{"formula": "Sc3Ag3Te4Se2", "sg": "C2/m", "xc": "PBE0", "remark": "doubtful: it includes the strain energy of another functional's geometry", "energy of mixing from ScAgTe2 and ScAgSe2 in the P-3m1 structure [meV/atom]": 5.562}